Computed values

| formula | case | method | remark | isotropic hyperfine coupling constant of ¹⁷⁷Hf [MHz] | ¹⁷⁷Hf anisotropic hyperfine parameter b (A∥ = a + 2b) [MHz] |
|---|---|---|---|---|---|
| m-HfO₂ | Li interstitial (Liᵢ), charge 0, spin 1/2, about C1 symmetry, nucleus: Hf with 7 O at 2.05 to 2.26 Å and 1 Li at 2.43 Å, with the most spin | PBEsol on HSE06 geometries | hardly checked against measurements for such a metal; this charge is never the stable one; the orbital term is left out, and may be large; the isotropic part lacks core polarization | 4.19 | 7.03 |